First-principles data

Crystal; System; Method; Remark; Result
Pd in place of one Ni atom 4.0 Å below the Ni/Si-terminated NiSi(111) surface; axes b < a < c; rev-vdW-DF2; -; "signed vertical distance of Pd above the clean slab's top atoms -3.92 Å; off-site displacement of Pd 0.05 Å; Pd–Si nearest-neighbour distance 2.37 Å; Pd–Ni nearest-neighbour distance 2.69 Å; Bader charge of the palladium atom -0.90 e; max. host atom displacement 0.13 Å"
Pd substituting for one Ti atom at a depth of 1.0 Å in Si-terminated C54 TiSi2(111); shortest axis a, longest axis c; rev-vdW-DF2; the clean surface is partly reconstructed; "signed vertical distance of Pd above the clean slab's top atoms -1.16 Å; off-site displacement of Pd 0.21 Å; Pd–Si nearest-neighbour distance 2.47 Å; Bader charge of the palladium atom -0.75 e; max. host atom displacement 0.21 Å"